According to RPBE, Si substituting for Al at the Σ5 (310)[001] symmetric tilt grain boundary in CsCl-type NiAl (1.29 solute atoms per nm²) (remark: not checked against measurements) has a segregation energy from the same sort of site in bulk NiAl (negative if bound) at the most stable site of -0.25 eV.